TaPd9Zn2 in P4/mmm, Va_Pd^0 defect (site 4 of 4), simulation box of 48 atoms | r2SCAN | average outward movement of the atoms coordinating the defect site: -0.060 Å | max. displacement of host atoms: 0.153 Å
Ta3AlB8 in P6/mmm, Va_Al^0 defect, simulation box of 48 atoms | r2SCAN | average outward movement of the atoms coordinating the defect site: -0.004 Å | max. displacement of host atoms: 0.050 Å